DFT results

- adsorbate-free In<sub>2</sub>O<sub>3</sub>(111) (bixbyite), ligand transfer O* + SF4 → O-SF3* + F*, which hands F to a top In atom (originally bonded to 5 O), in-plane supercell area: 1.78 nm2: r2SCAN+rVV10 Bader charge of the reacting In at the TS 1.99 e, Bader charge of the reacting O at the TS -1.19 e, Bader charge of the reacting S at the TS 2.28 e, Bader charge of the reacting F at the TS -0.65 e
- amorphous InGaZnO<sub>4</sub> slab with an areal density of 6.9 OH per nm², etch step *In + *OH + HF(g) + HF(g) → *In-F + HF(g) + H2O(g) (HF turning OH into H2O, with a second HF as the proton's relay, with its F going to In), in-plane supercell area: 1.16 nm2: r2SCAN+rVV10 (remark: one patch of a glass that a learned potential made; the saddle covers only a later part of the step; the surface is metastable, as it has a lower form) Bader charge of the reacting In at the TS 2.00 e, Bader charge of the reacting Zn at the TS 1.33 e, Bader charge of the reacting O at the TS -1.26 e
- clean InP(001)-2×4 with mixed dimers, reaction Ga(C2H5)3(g) → Ga(C2H5)2* + C2H5* (dissociative adsorption; Ga(C2H5)2 goes to the P atom and C2H5 to the In atom) at the two atoms of one dimer (bare In and bare P), 2.77 nm² cell: r2SCAN+rVV10 net Bader charge of the reacting In atom at the saddle point 0.54 e, net Bader charge of the reacting P atom at the saddle point -0.97 e, net Bader charge of the reacting Ga atom at the saddle point 1.20 e, net Bader charge of the reacting C atom at the saddle point -0.44 e
- InN(0001) with co-adsorbed H on surrounding sites, reaction NH2* + H* → NH* + H2(g) (elimination from an adsorbed fragment; the group's H leaves with the other site's H) at two neighbouring top atoms (In-NH2 and In-H), 3/4 ML H, 1.30 nm² supercell: r2SCAN+rVV10 (remark: the surface rearranged as it relaxed) net Bader charge of the reacting In atom at the saddle point 1.57 e, net Bader charge of the reacting N atom at the saddle point -1.33 e